Computed values

At the HSE06, on the structure from r2SCAN+U level, MgMnO3 ilmenite shows an ε∞ of 4.97.
At the HSE06 level, Sr2Hf7O16 [R-3] shows an ε∞ of 4.00, a lowest zone-center optical phonon frequency of 97 cm-1 and a maximum zone-center phonon frequency with LO-TO splitting of 794 cm-1.